{"formula": "tetragonal Rb2MgI2Cl2", "sg": "I4/mmm", "xc": "LDA", "effective mass of electrons [m0]": 0.34}
{"formula": "TiIrZn2", "sg": "F-43m", "xc": "PET-MAD-S 1.6 (machine-learned potential)", "remark": "without LO-TO splitting", "highest optical phonon frequency at Γ [1/cm]": 249}
{"formula": "rhombohedral ordered Si2.5GeSn0.5C", "sg": "R3m", "xc": "PBEsol", "formation energy from the elements [eV/atom]": 0.45}
{"formula": "orthorhombic Bi2WO6", "sg": "Aea2", "case": "-2.25% [010] uniaxial strain, lateral dimensions fixed", "xc": "HSE06", "calculated energy band gap [eV]": 3.21}
{"formula": "orthorhombic Ca2CdBi2", "sg": "Cmc21", "case": "with the lattice vectors of Sr2CdBi2", "xc": "PET-OMat-S (machine-learned potential)", "lowest zone-centre optic mode frequency (negative when imaginary) [1/cm]": 11.46}
{"formula": "tetragonal KNa4CuO2Se", "sg": "P4/mmm", "xc": "N12", "c13 [GPa]": 16.85, "c33 [GPa]": 111.1, "c44 [GPa]": 9.34, "ν (Hill average)": 0.288, "speed of sound (longitudinal, polycrystalline) [km s⁻¹]": 4.698, "isotropic aggregate VS [km s⁻¹]": 2.563}
{"formula": "CdI2-type PdTe2", "case": "ε_[0001] = -0.75%, uniaxial", "xc": "LDA", "remark": "without LO-TO splitting", "highest optical phonon frequency at Γ [1/cm]": 189}
{"formula": "tetragonal ordered Hf0.5Zr0.5O2", "sg": "I-4m2", "case": "+1.5% biaxial (001) strain at constant perpendicular cell length", "xc": "LDA", "calculated energy band gap [eV]": 3.82}
{"formula": "orthorhombic CsInBr3", "sg": "Imm2", "case": "-4.5% isotropic strain within the (001) plane", "xc": "PBEsol", "remark": "without LO-TO splitting", "highest optical phonon frequency at Γ [1/cm]": 233}
{"formula": "cubic ZrNbF6", "sg": "Fm-3m", "case": "with the lattice vectors of TiNbF6", "xc": "WC", "remark": "doubtful: a missing or small moment may come from starting with too little spin, or none", "electronic DOS in a window of about ±0.2 eV centered on the Fermi energy [states/eV per atom]": 0.878}
{"formula": "monoclinic Mg2RuInGa2", "sg": "C2/m", "xc": "r2SCAN+rVV10", "electronic DOS in a window of about ±0.4 eV centered on the Fermi energy [states/eV per atom]": 0.390}
{"formula": "hexagonal Ca3AgAl3Sn2", "sg": "P-62m", "xc": "r2SCAN", "electronic DOS in a window of about ±0.2 eV centered on the Fermi energy [states/eV per atom]": 0.219}